Task: estimate the PBEsol result for Ca2H3Cl (P-3m1) (remark: doubtful: it relaxed to a cell whose proportions differ from the given one's by over 8%).
Answer: mean electronic relative permittivity 4.980, long-wavelength refractive index (mean over directions) 2.232 and birefringence (extraordinary less ordinary index) -0.225

Task: estimate the SOGGA result for Tl2ZrCl4Br2 (C2/m).
Answer: mean electronic relative permittivity 4.126 and long-wavelength refractive index (mean over directions) 2.031

Q: What does r2SCAN give for CuAlSTe (Cc)?
A: The mean electronic relative permittivity is 7.491 and the long-wavelength refractive index (mean over directions) is 2.737.

Task: estimate the PBEsol result for LiIn3P2Se2 (P-4m2) (remark: doubtful).
Answer: mean electronic relative permittivity 8.465 and long-wavelength refractive index (mean over directions) 2.909